Simulation summary

| Formula | Space group | Functional | Calculated band gap [eV] | measured |
|---|---|---|---|---|
| Ba₂Mg₃Cd | R3̄m, No. 166 | r2SCAN+rVV10 | 0.00 | - |
| AgScS₂ | Pnma, No. 62 | HSE06 | 2.36 | - |
| BiAsO₃ | P2₁/c, No. 14 | HSE06+D3 | 4.55 | - |
| LaOBr₃ | P2₁, No. 4 | r2SCAN+rVV10 | 1.87 | - |
| HgBi2P2 | C2/m | r2SCAN+rVV10 | 0.00 | - |
| InAlN₂ | Pmc2₁, No. 26 | DD-RSH-CAM with spin-orbit coupling | 2.89 | Al0.5In0.5N (alloy, wurtzite, P63mc): optical gap = 2.56 eV (film, sputtered on sapphire, degenerate n-type 10^20-10^21 cm-3, Burstein-Moss shifted) |
| Na₂ZnS₂ | Ibam, No. 72 | HSE06+D3 | 3.76 | - |
| CsCu3O2 | P-3m1 | r2SCAN | 1.74 | - |
| CuNbOCl₄ | P4/n, No. 85 | HSE06 | 1.67 | - |
| YAgBi₂ | P4/nmm, No. 129 | r2SCAN | 0.00 | - |
| KLa₂CuTeS₃ | Cmcm, No. 63 | HSE06 | 1.28 | - |
| CsSnIBr₂ | P4/mbm, No. 127 | HSE06 | 0.94 | CsSnIBr2 (phase not stated): optical gap = 1.65 eV (Tauc plot) |